Calculated properties

When Ni$_5$IrZn$_6$ (Cmmm) is calculated with r²SCAN, the hyperbolic spectral bandwidth Δ(ħω) is 0.00 eV and the average interband ε₂ between 800 and 2500 nm is 30.
When MgWIr$_2$ (P4/mmm) is calculated with r²SCAN, the average interband ε₂ between 800 and 2500 nm is 19.
When MnFeNiSi (F$\bar{4}$3m) is calculated with r²SCAN, the volume-normalized absorption cross section of a small nanosphere in water (400–700 nm) is 12 μm²/μm³ and the volume-normalized absorption cross section of a small nanosphere in water (700–1350 nm) is 6.0 μm²/μm³.
When Ba$_3$Ga$_2$Sb$_4$ (C2/c) is calculated with r2SCAN+rVV10, the electron DOS mass m$_{de}$ is 0.87 m₀, the CB effective density of states at room temperature is 2.1e+19 per cm³, the energy of the next conduction band above the lowest one is 0.01 eV, the hole effective mass m$_p$* is 0.34 m₀, the hole density-of-states effective mass is 0.41 m₀ and the N$_v$ at room temperature is 6.5e+18 per cm³.
When As1 Bi1 In1 Sr2 (P2_1/m) is calculated with r2SCAN+rVV10, the average interband ε₂ between 800 and 2500 nm is 14.
We ran r²SCAN on VNi2Al5 (I4/mmm) and found that its avg. Bader charge (V) is 0.04 e, its avg. Bader charge (Ni) is -2.28 e and its avg. Bader charge (Al) is 0.90 e.
We ran r²SCAN on tetrataenite (FeNi) and found that its volume-normalized absorption cross section of a small nanosphere in water (400–700 nm) is 14 μm²/μm³ and its volume-normalized absorption cross section of a small nanosphere in water (700–1350 nm) is 5.7 μm²/μm³.
We ran r²SCAN on Au$_5$Al$_2$Sn$_2$ (P$\bar{1}$) and found that its aluminum electric field gradient (V$_{zz}$) is 1.94 ×10²¹ V/m², its EFG asymmetry parameter η at the Al site is 0.58, its magnitude of C$_Q$(Al) is 6.89 MHz, its highest zero-field quadrupole resonance frequency of the Al nuclei is 1.96 MHz, its tin electric field gradient (V$_{zz}$) is -8.14 ×10²¹ V/m² and its EFG asymmetry parameter η at the Sn site is 0.78.
We ran r²SCAN on CuSO$_4$ (copper sulfate) (C2/c) and found that its electron effective mass at 3° from the c axis is 12 m₀, its electron mass in a direction 3° away from the perpendicular to the b–c plane is 32 m₀ and its electron effective mass along b is 39 m₀.
We ran r²SCAN on Hf2Cr4Ge3C3 (C2/c) and found that its hafnium electric field gradient (V$_{zz}$) is -11.5 ×10²¹ V/m², its EFG asymmetry parameter η at the Hf site is 0.23, its magnitude of C$_Q$(Hf) is 935 MHz and its highest zero-field quadrupole resonance frequency of the Hf nuclei is 199 MHz.
We ran r²SCAN on CaCu6In6 (Immm) and found that its L* is 86, its a* is -1, its CIELAB b* (+ yellow, − blue) is 1 and its colour coordinate C* (CIELAB) is 2.
When K2Hg2Bi (Immm) is calculated with r2SCAN+rVV10, the atomic volume is 33.4 Å³/atom.